Formula & Case & Functional & Remark & ΔE$_{seg}$ from a substitutional site in bulk Al$_3$Sc (negative = attractive) [eV] \\
\hline
manganese atom in place of aluminum at the Σ5 [001](210) symmetric tilt grain boundary in L12 Al$_3$Sc & on an Al site at a distance of 2.9 Å from the grain boundary plane, 1 solute atom per 1.12 nm² of boundary & DFT (r2SCAN) & not checked against measurements & -0.27 \\